DFT results

formula & symmetry & case & method & remark & result \\
\hline
monoclinic HfO2 & P21/c & N on O's site next to Ti on Hf's site, in its lowest form at each charge & DD-r2SCAN & the supercell may bias an open shell's anisotropy; not checked against measurements & sensitivity of the defect formation energy to biaxial tensile strain in the (001) plane, charge state +2, electron chemical potential at the VBM 100 meV/%; strain coefficient of the formation energy for uniaxial stress along [100], tension positive, charge state q = +2, EF = VBM 61 meV/% \\
β-silicon nitride & No. 176 & gold at an interstitial site, lowest-energy structure taken separately for each charge & r2SCAN meta-GGA & the supercell may bias an open shell's anisotropy; not checked against measurements & dE_f/dε for biaxial strain in the (001) plane, tension positive, q = 0 -185 meV/%; strain coefficient of the formation energy for uniaxial stress along [100], tension positive, charge state q = 0 -53 meV/% \\
low quartz (silicon dioxide) & - & complex of a boron substitutional on silicon and a carbon substitutional on oxygen, lowest-energy structure taken separately for each charge & r2SCAN meta-GGA & the supercell may bias an open shell's anisotropy; not checked against measurements & dE_f/dε for biaxial strain in the (001) plane, tension positive, q = 0 132 meV/%; strain derivative of the defect formation energy for uniaxial stress along [100] (tensile strain positive), charge state 0, minimum over defect orientations 22 meV/%; rate of change of the formation energy with uniaxial-stress tensile strain along [100], q = 0, highest value over orientations 120 meV/% \\
theta-Al2O3 & C2/m & vacancy of Al, in its lowest form at each charge & DD-r2SCAN & the supercell may bias an open shell's anisotropy; not checked against measurements & sensitivity of the defect formation energy to biaxial tensile strain in the (001) plane, charge state -1, electron chemical potential at the VBM 178 meV/%; strain coefficient of the formation energy for uniaxial stress along [100], tension positive, charge state q = -1, EF = VBM 8 meV/% \\